Q: What does HSE06 give for Ca1 O4 S1 (space group I41/amd, No. 141)?
A: The theoretical smallest direct gap is 8.072 eV.

Q: What does HSE06 give for SiSSe (space group Cc)?
A: The theoretical band gap is 3.78 eV.

Task: estimate the PBEsol result for Cd3 S2 Se1 (space group Immm, No. 71) (P = 1.5 GPa).
Answer: density of states within about 0.2 eV of the Fermi level 0.170 states/eV per atom

Q: What does r2SCAN give for Al1 Pd4 Zn3 (space group I4/mmm, No. 139)?
A: The density of states within about 0.2 eV of the Fermi level is 0.345 states/eV per atom.

Q: What does HSE06 give for Ge1 Hf3 O8 (space group Pmmm, No. 47)?
A: The theoretical band gap is 3.33 eV.

Q: What does r2SCAN give for C1 In1 Li1 (space group F-43m, No. 216)?
A: The energy of formation is 0.28 eV per atom.

Q: What does PBEsol give for In3 Li1 (space group I4/mmm, No. 139)?
A: The volume is 22.5 Å³ per atom.

Task: estimate the PET-OMat-S (machine-learned potential) result for LaNi2In2B (space group P4/mmm).
Answer: elastic constant C44 60.07 GPa, Poisson's ratio (Hill average) 0.283, longitudinal speed of sound in a polycrystal 4.662 km/s, transverse speed of sound in a polycrystal 2.566 km/s and elastic Debye temperature 326.4 K

Q: What does HSE06 give for In1 Ni2 Y1 (space group P63/mmc, No. 194) (remark: doubtful: it includes the strain energy of another functional's geometry)?
A: The energy of formation is -0.45 eV per atom.

Task: estimate the PBEsol result for Al4 As4 B1 Sb1 (space group Imm2, No. 44).
Answer: shear modulus (Hill average) 39.94 GPa, Young's modulus (Hill average) 101.6 GPa, Poisson's ratio (Hill average) 0.272, Vickers hardness (empirical estimate) 6.032 GPa and longitudinal speed of sound in a polycrystal 5.593 km/s

Q: What does LDA give for Al1 As3 Ga2 (space group P3m1, No. 156) (using the Ga2AlP3 cell parameters)?
A: The theoretical band gap is 1.08 eV.

Task: estimate the r2SCAN result for InAlP2 (space group P-4m2) (+1% biaxial strain in the (110) plane).
Answer: lattice constant a 4.013 Å, lattice constant c 5.747 Å, density 3.657 g/cm³, mean distance to the nearest neighbour 2.433 Å, shortest distance from Al to its first shell of neighbours 2.395 Å and longest distance from Al to its first shell of neighbours 2.395 Å

Q: What does r2SCAN give for La1 Si1 Zn1 (space group Imma, No. 74)?
A: The density of states within about 0.2 eV of the Fermi level is 0.477 states/eV per atom, the Drude plasma energy (mean over directions) is 3.282 eV and the resistivity times mean free path, ρλ (mean over directions) is 22.86 10⁻¹⁶ Ω m².

Q: What does SevenNet-0+D3(BJ) (machine-learned potential) give for Br4 Cs1 H2 K1 (space group I422, No. 97) (using the CsKH2Cl4 cell parameters) (remark: without LO-TO splitting)?
A: The top optical phonon is 612 cm⁻¹.

Q: What does rVV10 give for Ag2 Au2 Ba1 Mg4 Sr1 (space group Amm2, No. 38)?
A: The energy of formation is -0.46 eV per atom.

Task: estimate the HSE06+D3 result for Bi2 Br2 S1 Te1 (space group P3m1, No. 156).
Answer: density 6.175 g/cm³, mean distance to the nearest neighbour 2.929 Å, lattice constant a 4.168 Å, lattice constant c 13.18 Å and mean distance from the Br site to its 3 nearest neighbours 3.061 Å

Q: What does N12 give for Al1 Si1 Ti1 (space group P3212, No. 153)?
A: The density of states within about 0.2 eV of the Fermi level is 0.840 states/eV per atom.

Q: What does r2SCAN give for Pt2 Sr1 Zn3 (space group P6/mmm, No. 191) (remark: without LO-TO splitting)?
A: The top optical phonon is 218 cm⁻¹.

Q: What does WC give for Ag1 Ba1 Bi1 (space group P63/mmc, No. 194)?
A: The lowest optical phonon at the zone centre (negative if imaginary) is 13.23 cm⁻¹.

Task: estimate the MEAM (force field) result for Co4Mn3Fe (space group Im-3m) (remark: without LO-TO splitting).
Answer: top optical phonon 307 cm⁻¹

Task: estimate the LDA result for Au1 K1 Se2 (space group P4/mbm, No. 127) (-1% equibiaxial strain in (100)).
Answer: energy relative to the unstrained cell 1.189 meV/atom and mean in-plane stress, positive in tension -0.732 GPa

Q: What does r2SCAN give for Al4 As2 In1 P3 (space group Imm2, No. 44)?
A: The energy of formation is -0.63 eV per atom.

Task: estimate the PET-MAD-S 1.6 (machine-learned potential) result for In5AlN6 (space group P3m1) (remark: without LO-TO splitting).
Answer: top optical phonon 760 cm⁻¹

Q: What does PET-OMat-S (machine-learned potential) give for Mg2 N1 Sn1 Y1 (space group P4/mmm, No. 123)?
A: The energy of formation is -0.78 eV per atom.

Task: estimate the PBEsol result for Al2 N3 Sc1 (space group Imm2, No. 44).
Answer: static permittivity 10.5

Q: What does HSE06 give for Ge2 Sb2 Sn1 Te6 (space group R3m, No. 160) (P = 6 GPa)?
A: The theoretical band gap is 0.00 eV.

Task: estimate the PBEsol result for alpha-GeTe (space group R3m) (+1.8% shear strain between [11-20] and [1-100]).
Answer: energy relative to the unstrained cell 1.135 meV/atom and shear stress 0.770 GPa

Q: What does PBEsol+SOC give for Co3Ge (space group Pm-3m)?
A: The net moment is 0.77 μB per atom.

Q: What does MACE-MPA-0 (machine-learned potential) give for LiNbO3-type MgTiO3 (space group R3c, No. 161)?
A: The lowest optical phonon at the zone centre (negative if imaginary) is 227.4 cm⁻¹.

Q: What does PET-OMat-S+D3(BJ) (machine-learned potential) give for Cd1 Mg2 Te4 Zn1 (space group P-4m2, No. 115)?
A: The bulk modulus is 39 GPa.

Q: What does PET-OMAD-S (machine-learned potential) give for Al1 Cu6 Zn1 (space group P-6m2, No. 187)?
A: The lowest optical phonon at the zone centre (negative if imaginary) is 110.0 cm⁻¹.

Task: estimate the TM result for Ge1 K2 Mg1 Te4 (space group I-42m, No. 121).
Answer: energy of formation -0.76 eV per atom